According to r2SCAN, SrScCoRuAg (space group P-1) has a volume of 22 Å³ per atom.

According to r2SCAN+rVV10, Mn(NH2)2 (space group No. 122) has a formation energy of -0.4 eV per atom.

At the a fit to the RPA's screening (on r2SCAN's bands) level, magnesium metasilicate (space group No. 67) shows an inverse range of the screening of 1.34 Å⁻¹.

At the r2SCAN level, Cr4ZnGaC2 (space group P63/mmc) shows a largest atomic moment of 2.03 μB, a magnetisation of 0.07 T, a size of the spin polarisation at Fermi level of 5 % and a lead of parallel spins over the best other order of -97 meV per magnetic atom.

At the r2SCAN level, Mn2CuAl3 (11-2) (space group No. 12) shows a surface energy of 1.4 J/m².

According to r2SCAN, Al2SiO5 (space group No. 9) has a shear modulus of 160 GPa and a Young's modulus of 396 GPa. Measurements on Al2SiO5 (sillimanite, Pnma) find a shear modulus of 92.86 GPa (single crystal, isotropic average) and a Young's modulus of 236 GPa (single crystal, isotropic average).

According to r2SCAN, Mg3MoN4 (space group No. 59) has a volume of 10 Å³ per atom.

At the r2SCAN level, Zr2SnO2 (space group No. 139) shows a bulk modulus of 141 GPa.

At the r2SCAN level, Li4BaAl2P4 (space group No. 71) shows a density of 2.82 g/cm³ and a cohesive energy of 3.58 eV/atom.

According to r2SCAN with spin-orbit coupling in second variation, Fe4Os (space group Fmmm) has an orbital moment of the most magnetic atom in r2SCAN of 0.068 μB.

At the r2SCAN level, AcNiSb (110) (space group No. 216) (spin-unpolarized) shows a surface energy of 0.8 J/m².

At the PBEsol level, MgAu3Al5 (space group No. 44) shows a calculated band gap of 0.0 eV.